Calculated properties

crystal, space group, case, theory, remark, result
Au3Sc, P63/mmc, -, DFT-PBE, -, density of electronic states g(E) within roughly 0.4 eV on either side of the Fermi level 0.525 states/eV per atom
ordered BTa0.5Nb0.5O4, Pmma, 2 + 2 superlattice, DFT-PBEsol, -, formation enthalpy -2.75 eV per atom
dibismuth tritelluride (Bi2Te3), -, "freestanding sheet, two layers, turned 180°, Te over Te", SevenNet-l3i5+D3(BJ) (machine-learned potential), -, bilayer binding energy 0.216 J/m²
Al2LaBaSi2, P6mm, 1 + 1 superlattice, AM05, doubtful: it includes the strain energy of another functional's geometry, formation enthalpy -0.38 eV per atom
ordered GeS0.5Te0.25Se0.25, Pm, 1 + 1 superlattice, DFT-PBEsol, -, ρ_calc 5.372 g/cc; average nearest-neighbour interatomic distance 2.589 angstrom; length of lattice vector a 6.729 angstrom; cell parameter along the b axis 3.909 angstrom; lattice parameter c 6.981 angstrom; cell angle beta (conventional cell) 109.1 deg
ordered In0.5Ga0.5S0.5Se0.5, -, freestanding sheet, PBE+D3(BJ), doubtful, ionisation energy 5.89 eV
AsSI, Pnma, -, r2SCAN+D3(BJ), -, ρ_calc 4.717 g/cc; average nearest-neighbour interatomic distance 2.484 angstrom; length of lattice vector a 8.507 angstrom; cell parameter along the b axis 3.859 angstrom; lattice parameter c 10.03 angstrom; mean nearest-neighbour (NN) distance of arsenic for a coordination number of 3 2.456 angstrom
NiCo2Mn, P3m1, -, DFT-r2SCAN, doubtful: it includes the strain energy of another functional's geometry, formation enthalpy 0.17 eV per atom
Cd2PCl, -, sheet, DFT-HSE06, doubtful, ionisation energy 4.85 eV
In2Ga2SSe3, P3m1, -, PBE+D3(BJ), -, formation enthalpy -0.53 eV per atom
BiSnSbS4, -, "freestanding sheet, two layers, parallel, S over S", DFT-PBE, doubtful, electron affinity χ 5.14 eV
Co2RhRu, P3m1, -, SCAN, -, magnetization M 0.87 Bohr magnetons per atom